Computed values

Q: What does DFT-r2SCAN give for Ti at the Σ13 (320)[001] symmetric tilt grain boundary in fcc Cu (substituting for Cu, 1.45 solute atoms per nm²)?
A: The nearest-neighbor Ti-Cu distance (shortest) is 2.68 Å, the Q_Bader of solute Ti is 1.43 e and the dilation normal to the GB plane relative to the clean GB is 0.06 Å.